Calculated properties

## potassium lithium vanadium oxide (KLiV2O6) (Fdd2, no. 43)
DFT (r2SCAN) results
volumetric mass density: 2.17 g/cm^3
energy above the convex hull of competing phases: 54 meV atom⁻¹
cohesive energy: 5.37 eV atom⁻¹